Simulation summary

formula & case & method & remark & ⁶⁷Zn quadrupole coupling constant (C_Q) [MHz] & asymmetry η$_Q$ of the quadrupole coupling tensor \\
\hline
amorphous InGaZnO$_4$ generated with a cooling rate of 270 K/ps & Zn atom (bonded to 4 O; 3.11 Å from the defect) at an O vacancy (charge +2; the missing O was bonded to 1 In, 1 Ga and 1 Zn; nearest metals Zn at 2.0 Å, In at 2.3 Å, Ga at 2.5 Å, Zn at 3.1 Å and In at 3.3 Å) & r2SCAN meta-GGA & such values missed their lab check; a learned potential made the glass & 19.3 & 0.55 \\